DFT results

formula & case & method & Si 3p character of the excess-electron orbital in the relaxed anion [%] & Si 3s character of the excess-electron orbital in the relaxed anion [%] & Cl 3p character of the excess-electron orbital in the relaxed anion [%] & S 3p character of the excess-electron orbital in the relaxed anion [%] & √⟨r²⟩ of the excess-electron orbital at the anion's equilibrium structure [Å] \\
\hline
gaseous SiCl2(SH) & name: dichloro(sulfanyl)silicon & ωB97M-V//ωB97X-D3(BJ) & 34 & 28 & 21 & 11 & 2.0 \\